Relaxed structures from a DFT study of Nb on Hf's site in a stack of monoclinic HfO2(010) between Mo(110) electrodes

They can include metastable forms and reference structures, such as a clean host or a free molecule. Learned potentials proposed many of the starting structures, and made any amorphous part.

A periodic cell (Hf55Mo75NbO112), relaxed in r2SCAN:
243
Lattice="10.59 0 0 -1.6816 10.0883 0 0.6864 0.2743 29.7696" pbc="T T T"
Mo 3.671 1.596 -0.001
Mo 1.25 3.582 0.029
Mo 6.822 7.606 0.02
Mo 9.15 2.885 0.063
Mo 1.415 6.3 0.117
Mo 1.701 8.887 0.066
Mo 9.012 0.193 0.167
Mo 6.697 5 0.164
Mo 4.97 0.57 2.137
Mo 7.624 1.222 2.17
Mo -0.188 1.903 2.239
Mo 2.476 2.583 2.2
Mo 5.179 3.251 2.155
Mo 7.93 3.944 2.187
Mo -0.016 4.586 2.204
Mo 2.745 5.282 2.153
Mo 5.413 5.924 2.186
Mo 8.171 6.665 2.208
Mo 0.267 7.249 2.199
Mo 3.033 7.97 2.155
Mo 5.715 8.636 2.173
Mo 8.455 9.327 2.208
Mo 0.559 9.979 2.182
Mo 8.879 0.222 4.418
Mo 1.007 0.898 4.404
Mo 3.719 1.578 4.375
Mo 6.43 2.251 4.38
Mo 9.13 2.916 4.411
Mo 1.261 3.589 4.394
Mo 3.97 4.265 4.383
Mo 6.675 4.945 4.405
Mo 9.392 5.6 4.433
Mo 1.508 6.259 4.387
Mo 4.229 6.953 4.384
Mo 6.947 7.621 4.39
Mo -0.938 8.299 4.434
Mo 1.779 8.964 4.364
Mo 4.484 9.641 4.395
Mo 2.977 7.935 6.54
Mo 4.957 0.537 6.581
Mo 7.67 1.239 6.586
Mo 10.37 1.892 6.631
Mo 2.535 2.597 6.585
Mo 5.213 3.262 6.601
Mo 7.908 3.924 6.641
Mo 0.03 4.601 6.621
Mo 2.728 5.268 6.579
Mo 5.471 5.955 6.63
Mo 0.303 7.305 6.613
Mo 5.702 8.627 6.639
Mo 8.422 9.3 6.646
Mo 0.56 10.002 6.608
Mo 8.141 6.61 6.682
Mo 1.137 0.888 8.719
Mo 6.372 2.216 8.73
Mo 9.175 2.841 8.737
Mo 4.035 7.013 8.656
Mo 1.803 8.946 8.718
Mo 8.787 0.181 8.803
Mo 3.822 1.642 8.818
Mo 1.403 3.521 8.755
Mo 3.94 4.312 8.845
Mo 9.505 5.588 8.76
Mo -0.932 8.294 8.803
Mo 4.552 9.695 8.783
Mo 6.498 5.032 8.869
Mo 1.427 6.162 8.934
Mo 7.036 7.62 8.924
O 3.479 8.567 10.273
O 6.803 3.471 10.38
O 9.409 4.199 10.376
O 0.429 9.222 10.362
O 9.057 1.471 10.513
O 6.718 6.274 10.681
O 3.631 1.484 10.81
O 1.48 6.443 10.973
Nb 5.23 2.61 11.307
Hf 0.014 2.655 11.309
Hf 5.032 7.431 11.255
Hf -0.267 7.406 11.377
Hf 2.707 4.892 11.614
Hf 7.908 4.788 11.718
Hf 2.111 9.777 11.742
Hf 7.443 9.908 11.779
O 5.461 0.844 12.349
O 0.243 0.851 12.288
O 4.428 5.886 12.334
O 9.65 5.862 12.429
O 1.343 3.545 12.628
O 6.024 8.547 12.666
O 3.97 3.472 12.824
O 6.581 3.489 12.814
O 0.742 8.487 12.838
O 8.656 8.489 12.79
O 9.267 3.42 12.857
O 3.355 8.467 12.928
O 8.113 0.861 13.207
O 2.853 0.807 13.264
O 7.151 5.888 13.285
O 1.966 5.825 13.399
Hf 0.152 4.872 13.897
Hf 5.387 4.868 13.897
Hf -0.568 9.867 13.867
Hf 4.686 9.875 13.864
Hf 2.759 2.568 14.296
Hf 8.029 2.597 14.326
Hf 2.016 7.61 14.349
Hf 7.287 7.626 14.31
O 0.988 1.555 14.892
O 0.148 6.617 14.947
O 5.429 6.649 14.92
O 6.294 1.532 14.952
O 8.692 9.022 15.333
O 1.523 3.957 15.431
O 4.168 3.977 15.361
O 9.47 3.988 15.36
O 3.405 9.038 15.406
O 6.055 9.024 15.399
O 6.805 3.991 15.451
O 0.741 9.023 15.453
O 3.645 1.565 15.844
O 8.949 1.557 15.828
O 8.106 6.601 15.848
O 2.815 6.608 15.925
Hf 0.125 2.59 16.458
Hf 5.415 2.586 16.478
Hf -0.697 7.64 16.482
Hf 4.599 7.633 16.495
Hf 2.836 4.83 16.919
Hf 8.13 4.841 16.911
Hf 2.019 9.888 16.914
Hf 7.311 9.893 16.893
O 10.761 0.832 17.517
O 4.625 5.862 17.54
O 9.904 5.878 17.542
O 5.451 0.848 17.56
O 1.418 3.451 17.945
O 5.883 8.504 17.942
O 6.715 3.449 17.954
O 9.363 3.447 18.014
O 4.068 3.451 18.044
O 0.592 8.494 17.958
O 8.524 8.5 18.017
O 3.238 8.503 18.059
O 2.814 0.834 18.444
O 8.103 0.83 18.425
O 7.258 5.879 18.439
O 1.979 5.869 18.462
Hf 0.201 4.847 19.065
Hf 5.494 4.843 19.076
Hf -0.637 9.892 19.058
Hf 4.655 9.888 19.075
Hf 2.783 2.585 19.513
Hf 8.085 2.585 19.493
Hf 1.942 7.628 19.516
Hf 7.235 7.63 19.498
O 6.32 1.547 20.148
O 1.018 1.556 20.117
O 0.17 6.602 20.128
O 5.46 6.601 20.137
O 9.503 3.98 20.519
O 8.659 9.015 20.515
O 1.568 3.982 20.63
O 4.215 3.979 20.564
O 6.862 3.977 20.623
O 0.714 9.023 20.631
O 3.367 9.021 20.562
O 6.009 9.012 20.635
O 8.976 1.547 21.005
O 8.107 6.592 21.029
O 3.661 1.563 21.054
O 2.813 6.596 21.065
Hf 0.151 2.601 21.652
Hf 5.45 2.592 21.666
Hf -0.719 7.637 21.655
Hf 4.583 7.617 21.685
Hf 2.873 4.845 22.121
Hf 8.15 4.838 22.093
Hf 2.006 9.881 22.097
Hf 7.296 9.886 22.073
O 5.461 0.84 22.733
O 10.769 0.819 22.679
O 4.653 5.859 22.742
O 9.931 5.86 22.689
O 6.759 3.441 23.133
O 9.393 3.424 23.137
O 1.476 3.471 23.135
O 0.553 8.512 23.143
O 3.199 8.495 23.238
O 5.837 8.487 23.174
O 8.488 8.477 23.172
O 4.119 3.457 23.262
O 8.106 0.789 23.611
O 2.888 0.786 23.688
O 2.028 5.888 23.693
O 7.297 5.873 23.676
Hf 0.217 4.875 24.23
Hf -0.701 9.9 24.242
Hf 5.542 4.825 24.297
Hf 4.597 9.898 24.264
Hf 2.857 2.563 24.687
Hf 8.176 2.554 24.656
Hf 1.857 7.66 24.711
Hf 7.191 7.656 24.687
O 1.085 1.6 25.17
O 0.095 6.643 25.245
O 6.421 1.501 25.362
O 5.414 6.59 25.355
O 9.534 3.999 25.573
O 8.528 9.065 25.645
O 6.943 3.886 25.789
O 4.319 4.03 25.836
O 3.237 9.059 25.774
O 1.628 3.931 25.903
O 0.568 8.982 25.874
O 5.881 8.985 25.892
O 9.253 1.489 26.091
O 3.889 1.671 26.246
O 2.698 6.651 26.334
O 7.999 6.683 26.31
Hf 4.454 7.662 26.806
Hf 0.353 2.557 26.895
Hf 9.741 7.684 26.87
Hf 5.702 2.557 26.994
Hf 8.3 4.828 27.163
Hf 2.977 4.851 27.201
Hf 1.575 10.138 27.235
Hf 7.013 10.052 27.217
O 1.516 1.021 27.608
O 10.053 5.824 27.629
O 7.221 1.315 27.915
O 9.353 3.259 27.929
O 4.55 5.991 28.058
O 6.655 4.096 28.301
O 8.534 9.049 28.306
O 4.973 0.333 28.388
Mo 1.728 1.278 29.641
Mo 10.081 6.005 29.62
Mo 5.059 9.975 29.559
Mo 4.601 4.468 29.658
Mo 5.01 7.284 29.716
Mo -0.263 8.565 29.707
Mo 7.198 2.48 29.756

A periodic cell (Hf55Mo75NbO112), relaxed in r2SCAN:
243
Lattice="10.59 0 0 -1.6816 10.0883 0 0.6864 0.2743 29.7696" pbc="T T T"
Mo 3.663 1.601 0.009
Mo 1.237 3.588 0.035
Mo 6.8 7.612 0.024
Mo 9.135 2.884 0.068
Mo 1.389 6.308 0.124
Mo 1.683 8.892 0.076
Mo 8.993 0.198 0.174
Mo 6.671 5.005 0.164
Mo 4.946 0.577 2.151
Mo 7.596 1.226 2.178
Mo -0.21 1.912 2.249
Mo 2.458 2.586 2.21
Mo 5.156 3.258 2.163
Mo 7.906 3.95 2.191
Mo -0.038 4.59 2.21
Mo 2.725 5.285 2.168
Mo 5.389 5.928 2.192
Mo 8.146 6.666 2.217
Mo 0.246 7.256 2.209
Mo 3.008 7.976 2.163
Mo 5.69 8.64 2.18
Mo 8.433 9.332 2.214
Mo 0.536 9.984 2.189
Mo 8.847 0.231 4.423
Mo 0.985 0.902 4.409
Mo 3.692 1.578 4.388
Mo 6.4 2.26 4.388
Mo 9.096 2.926 4.411
Mo 1.242 3.594 4.405
Mo 3.946 4.269 4.403
Mo 6.642 4.945 4.417
Mo 9.368 5.606 4.436
Mo 1.487 6.264 4.401
Mo 4.205 6.958 4.398
Mo 6.915 7.623 4.387
Mo -0.958 8.307 4.441
Mo 1.763 8.968 4.375
Mo 4.454 9.645 4.412
Mo 4.936 0.561 6.617
Mo 7.64 1.244 6.597
Mo 10.341 1.908 6.623
Mo 2.501 2.604 6.61
Mo 5.161 3.251 6.641
Mo 0.006 4.613 6.634
Mo 2.706 5.278 6.594
Mo 5.453 5.965 6.633
Mo 0.286 7.317 6.623
Mo 2.946 7.95 6.571
Mo 5.665 8.63 6.644
Mo 8.372 9.284 6.61
Mo 0.542 10.007 6.638
Mo 7.877 3.931 6.65
Mo 8.118 6.609 6.682
Mo 0.957 0.85 8.644
Mo 6.343 2.218 8.738
Mo 1.442 3.532 8.748
Mo 4.022 7.011 8.672
Mo 8.773 0.187 8.788
Mo 9.15 2.858 8.758
Mo 9.519 5.596 8.758
Mo -0.941 8.29 8.815
Mo 1.8 9.057 8.775
Mo 4.494 9.706 8.8
Mo 4.016 4.341 8.875
Mo 6.498 4.997 8.907
Mo 1.438 6.161 8.934
Mo 7.046 7.629 8.9
Mo 3.698 1.687 9.048
O 1.799 1.963 10.185
O 3.551 8.497 10.301
O 6.942 3.447 10.386
O 9.486 4.211 10.386
O 0.482 9.109 10.421
O 9.079 1.464 10.511
O 6.815 6.229 10.656
O 1.476 6.409 10.972
Nb 5.329 2.609 11.213
Hf 5.155 7.384 11.204
Hf 0.11 2.603 11.261
Hf -0.254 7.386 11.403
Hf 2.78 4.93 11.63
Hf 2.124 9.785 11.718
Hf 7.994 4.749 11.771
Hf 7.428 9.912 11.784
O 5.394 0.906 12.299
O 0.183 0.85 12.357
O 4.459 5.926 12.359
O 9.673 5.849 12.485
O 1.391 3.581 12.588
O 6.001 8.554 12.664
O 4.024 3.472 12.775
O 8.644 8.483 12.787
O 9.34 3.378 12.864
O 6.667 3.507 12.858
O 0.73 8.486 12.867
O 3.297 8.553 12.939
O 2.814 0.87 13.105
O 8.068 0.873 13.176
O 7.158 5.92 13.254
O 2.006 5.845 13.397
Hf -0.566 9.865 13.849
Hf 4.669 9.9 13.846
Hf 0.204 4.854 13.9
Hf 5.431 4.863 13.888
Hf 2.798 2.576 14.259
Hf 8.062 2.599 14.319
Hf 7.291 7.635 14.311
Hf 2.022 7.625 14.36
O 6.31 1.538 14.946
O 1.047 1.551 14.894
O 5.46 6.638 14.936
O 0.187 6.606 14.966
O 4.195 3.977 15.341
O 8.704 9.025 15.326
O 1.565 3.949 15.41
O 9.504 3.989 15.362
O 0.755 9.041 15.45
O 3.422 9.039 15.41
O 6.055 9.041 15.382
O 6.836 3.992 15.459
O 3.683 1.548 15.787
O 8.986 1.547 15.809
O 8.131 6.602 15.836
O 2.838 6.612 15.924
Hf 0.155 2.581 16.445
Hf 5.435 2.592 16.468
Hf -0.681 7.641 16.474
Hf 4.616 7.635 16.488
Hf 2.857 4.835 16.912
Hf 8.153 4.844 16.91
Hf 2.034 9.895 16.909
Hf 7.323 9.893 16.886
O 10.771 0.833 17.516
O 4.637 5.863 17.541
O 9.915 5.887 17.548
O 5.46 0.859 17.558
O 1.434 3.457 17.932
O 5.896 8.507 17.935
O 4.082 3.449 18.03
O 9.382 3.446 18.01
O 6.73 3.451 17.955
O 0.606 8.498 17.954
O 8.535 8.502 18.011
O 3.249 8.511 18.057
O 2.821 0.846 18.425
O 8.112 0.836 18.413
O 7.269 5.883 18.432
O 1.992 5.871 18.455
Hf 0.215 4.848 19.059
Hf 5.509 4.845 19.071
Hf -0.625 9.893 19.053
Hf 4.666 9.892 19.069
Hf 2.795 2.589 19.506
Hf 8.098 2.589 19.487
Hf 1.955 7.63 19.51
Hf 7.247 7.633 19.493
O 6.335 1.548 20.147
O 1.033 1.557 20.113
O 0.185 6.603 20.128
O 5.474 6.602 20.135
O 9.515 3.983 20.516
O 8.671 9.017 20.511
O 1.581 3.983 20.626
O 4.226 3.981 20.557
O 6.874 3.979 20.62
O 0.727 9.026 20.626
O 3.379 9.023 20.559
O 6.021 9.015 20.629
O 8.989 1.548 20.999
O 3.674 1.563 21.045
O 8.12 6.594 21.024
O 2.825 6.598 21.061
Hf 0.162 2.603 21.647
Hf -0.708 7.639 21.65
Hf 5.46 2.594 21.66
Hf 4.594 7.62 21.679
Hf 2.882 4.849 22.119
Hf 8.159 4.841 22.089
Hf 2.015 9.884 22.094
Hf 7.305 9.889 22.069
O 5.468 0.844 22.733
O 10.776 0.823 22.678
O 4.66 5.862 22.739
O 9.938 5.865 22.689
O 6.766 3.444 23.13
O 9.401 3.427 23.135
O 1.484 3.475 23.133
O 0.56 8.516 23.142
O 3.205 8.498 23.236
O 5.844 8.491 23.172
O 8.495 8.48 23.168
O 4.126 3.459 23.259
O 8.113 0.793 23.608
O 2.894 0.791 23.684
O 2.033 5.892 23.69
O 7.302 5.876 23.671
Hf 0.223 4.878 24.228
Hf -0.696 9.902 24.239
Hf 5.548 4.827 24.293
Hf 4.603 9.901 24.261
Hf 2.861 2.566 24.685
Hf 8.181 2.558 24.652
Hf 1.862 7.665 24.709
Hf 7.197 7.66 24.683
O 1.091 1.601 25.172
O 0.101 6.646 25.248
O 6.427 1.504 25.363
O 5.419 6.591 25.353
O 9.539 4.002 25.572
O 8.534 9.067 25.642
O 6.947 3.891 25.783
O 4.321 4.034 25.836
O 3.244 9.06 25.772
O 1.631 3.933 25.902
O 0.573 8.986 25.875
O 5.886 8.987 25.89
O 9.255 1.493 26.094
O 3.892 1.673 26.248
O 2.7 6.654 26.333
O 8.002 6.685 26.307
Hf 4.458 7.661 26.801
Hf 0.354 2.562 26.894
Hf 9.742 7.687 26.867
Hf 5.705 2.563 26.992
Hf 8.302 4.83 27.161
Hf 2.976 4.855 27.2
Hf 1.57 10.146 27.24
Hf 7.006 10.058 27.219
O 1.515 1.028 27.615
O 10.049 5.831 27.636
O 7.214 1.315 27.92
O 9.356 3.263 27.93
O 4.547 5.992 28.06
O 6.662 4.095 28.292
O 8.52 9.052 28.309
O 4.962 0.335 28.399
Mo 10.062 6.013 29.629
Mo 5.044 9.975 29.561
Mo 1.712 1.28 29.652
Mo 4.568 4.482 29.675
Mo 4.985 7.289 29.719
Mo -0.288 8.57 29.715
Mo 7.174 2.484 29.765

A periodic cell (Hf55Mo75NbO112), relaxed in r2SCAN:
243
Lattice="10.59 0 0 -1.6816 10.0883 0 0.6864 0.2743 29.7696" pbc="T T T"
Mo 1.252 3.58 0.028
Mo 6.825 7.603 0.012
Mo 9.151 2.881 0.057
Mo 1.422 6.294 0.11
Mo 1.702 8.888 0.058
Mo 9.015 0.19 0.156
Mo 6.702 5.003 0.159
Mo 4.971 0.569 2.127
Mo 5.184 3.248 2.146
Mo 2.746 5.283 2.144
Mo 3.04 7.968 2.148
Mo 7.627 1.224 2.169
Mo -0.189 1.899 2.231
Mo 2.477 2.582 2.196
Mo 7.936 3.944 2.18
Mo -0.011 4.582 2.195
Mo 5.417 5.921 2.177
Mo 8.178 6.663 2.204
Mo 0.274 7.248 2.19
Mo 5.723 8.639 2.165
Mo 8.457 9.325 2.199
Mo 0.561 9.974 2.176
Mo 8.881 0.22 4.416
Mo 1.003 0.894 4.406
Mo 3.723 1.574 4.361
Mo 6.438 2.246 4.361
Mo 9.133 2.916 4.407
Mo 1.259 3.584 4.38
Mo 3.98 4.261 4.375
Mo 6.679 4.94 4.394
Mo 9.4 5.6 4.417
Mo 1.507 6.259 4.379
Mo 4.234 6.955 4.37
Mo 6.954 7.619 4.389
Mo -0.94 8.294 4.423
Mo 1.78 8.966 4.354
Mo 4.491 9.637 4.389
Mo 2.727 5.264 6.542
Mo 2.981 7.933 6.527
Mo 4.975 0.535 6.568
Mo 7.679 1.232 6.573
Mo 10.364 1.894 6.631
Mo 2.531 2.592 6.567
Mo 5.207 3.248 6.576
Mo 7.925 3.923 6.608
Mo 0.032 4.59 6.622
Mo 5.479 5.938 6.616
Mo 0.303 7.298 6.61
Mo 5.709 8.614 6.633
Mo 0.545 9.986 6.584
Mo 8.152 6.622 6.662
Mo 8.423 9.301 6.651
Mo 4.022 6.999 8.619
Mo 1.117 0.908 8.716
Mo 3.775 1.549 8.716
Mo 1.395 3.531 8.709
Mo 1.796 8.936 8.702
Mo 8.773 0.186 8.802
Mo 6.439 2.244 8.751
Mo 9.076 2.877 8.796
Mo 3.982 4.289 8.79
Mo 6.596 5.008 8.781
Mo 9.488 5.569 8.767
Mo -0.936 8.293 8.807
Mo 4.558 9.68 8.777
Mo 1.446 6.153 8.937
Mo 7.053 7.616 8.937
O 3.459 8.561 10.247
O 9.469 4.178 10.426
O 0.448 9.211 10.366
O 9.094 1.436 10.521
O 4.289 4.091 10.729
O 6.608 6.255 10.653
O 3.635 1.506 10.753
O 1.502 6.453 10.967
Nb 5.327 2.498 11.124
Hf 0.016 2.643 11.338
Hf 4.976 7.47 11.276
Hf -0.234 7.402 11.377
Hf 7.906 4.88 11.615
Hf 2.691 4.889 11.725
Hf 2.084 9.822 11.761
Hf 7.45 9.883 11.79
O 0.252 0.834 12.304
O 5.519 0.804 12.267
O 9.641 5.878 12.428
O 4.376 5.989 12.417
O 6.593 3.523 12.528
O 1.33 3.545 12.656
O 6.01 8.545 12.669
O 8.641 8.487 12.818
O 9.287 3.424 12.876
O 0.724 8.502 12.851
O 3.321 8.502 12.93
O 3.925 3.559 13.056
O 8.125 0.851 13.207
O 2.862 0.823 13.278
O 7.144 5.889 13.256
O 1.911 5.853 13.416
Hf 5.388 4.846 13.871
Hf 0.122 4.875 13.908
Hf -0.578 9.869 13.89
Hf 4.678 9.881 13.859
Hf 8.056 2.588 14.307
Hf 7.274 7.606 14.311
Hf 2.767 2.579 14.364
Hf 1.999 7.628 14.369
O 0.966 1.548 14.915
O 6.269 1.558 14.895
O 5.433 6.624 14.937
O 0.126 6.628 14.961
O 1.522 3.966 15.449
O 6.826 3.979 15.38
O 9.474 3.989 15.38
O 3.403 9.042 15.41
O 6.046 9.023 15.392
O 8.684 9.022 15.351
O 4.207 4.007 15.475
O 0.739 9.031 15.471
O 8.931 1.564 15.825
O 3.655 1.564 15.879
O 2.811 6.612 15.93
O 8.1 6.598 15.852
Hf 0.123 2.594 16.473
Hf 5.43 2.59 16.474
Hf -0.706 7.644 16.497
Hf 4.599 7.628 16.49
Hf 2.847 4.833 16.936
Hf 8.128 4.84 16.903
Hf 2.024 9.886 16.933
Hf 7.304 9.889 16.891
O 10.748 0.835 17.528
O 5.464 0.844 17.558
O 4.61 5.886 17.579
O 9.89 5.878 17.553
O 6.72 3.462 17.929
O 5.883 8.507 17.94
O 9.362 3.447 18.022
O 1.421 3.451 17.957
O 0.587 8.495 17.971
O 8.517 8.502 18.024
O 4.079 3.45 18.08
O 3.236 8.506 18.07
O 8.102 0.833 18.427
O 7.254 5.881 18.439
O 2.814 0.834 18.457
O 1.969 5.875 18.475
Hf 5.494 4.846 19.082
Hf 0.199 4.851 19.07
Hf -0.642 9.897 19.065
Hf 4.656 9.888 19.077
Hf 2.784 2.589 19.523
Hf 8.086 2.584 19.495
Hf 1.939 7.63 19.523
Hf 7.232 7.628 19.5
O 1.016 1.557 20.125
O 6.317 1.553 20.145
O 0.167 6.604 20.138
O 5.464 6.6 20.152
O 9.503 3.982 20.526
O 8.657 9.017 20.522
O 1.567 3.985 20.639
O 4.216 3.987 20.584
O 6.864 3.977 20.621
O 0.711 9.026 20.64
O 3.367 9.024 20.57
O 6.008 9.015 20.637
O 8.974 1.549 21.008
O 8.107 6.594 21.033
O 3.661 1.566 21.064
O 2.812 6.6 21.074
Hf 0.151 2.604 21.656
Hf 5.45 2.593 21.668
Hf -0.721 7.64 21.659
Hf 4.582 7.62 21.688
Hf 2.873 4.847 22.126
Hf 8.15 4.84 22.092
Hf 2.005 9.883 22.1
Hf 7.295 9.887 22.074
O 5.462 0.842 22.736
O 10.766 0.821 22.684
O 9.928 5.862 22.695
O 4.649 5.865 22.753
O 6.759 3.445 23.134
O 9.392 3.426 23.141
O 1.476 3.473 23.141
O 0.551 8.514 23.149
O 3.197 8.498 23.246
O 5.837 8.49 23.177
O 8.486 8.48 23.177
O 4.12 3.458 23.27
O 8.104 0.791 23.613
O 2.887 0.787 23.693
O 2.025 5.889 23.699
O 7.295 5.875 23.678
Hf 0.215 4.877 24.232
Hf -0.704 9.902 24.243
Hf 5.541 4.828 24.297
Hf 4.596 9.901 24.265
Hf 2.855 2.566 24.687
Hf 8.175 2.556 24.655
Hf 1.855 7.662 24.711
Hf 7.188 7.658 24.687
O 1.082 1.602 25.171
O 0.092 6.645 25.248
O 6.419 1.504 25.362
O 5.413 6.592 25.36
O 9.532 4.001 25.575
O 8.525 9.067 25.649
O 6.942 3.887 25.792
O 4.32 4.034 25.84
O 3.233 9.065 25.78
O 1.627 3.931 25.908
O 0.565 8.983 25.875
O 5.878 8.988 25.892
O 9.253 1.491 26.089
O 3.89 1.675 26.248
O 2.697 6.654 26.336
O 7.998 6.684 26.31
Hf 4.452 7.665 26.806
Hf 0.351 2.556 26.894
Hf 9.74 7.684 26.867
Hf 5.7 2.558 26.991
Hf 8.298 4.83 27.161
Hf 2.975 4.853 27.199
Hf 1.581 10.137 27.228
Hf 7.016 10.053 27.213
O 1.52 1.019 27.605
O 10.053 5.822 27.625
O 7.223 1.318 27.913
O 9.348 3.259 27.926
O 4.547 5.996 28.06
O 6.645 4.101 28.304
O 8.539 9.051 28.306
O 4.978 0.338 28.387
Mo 1.73 1.279 29.633
Mo 4.612 4.462 29.644
Mo 10.087 6.004 29.613
Mo 5.067 9.973 29.556
Mo 5.014 7.286 29.715
Mo -0.257 8.565 29.705
Mo 4.357 1.864 29.766
Mo 7.206 2.481 29.752
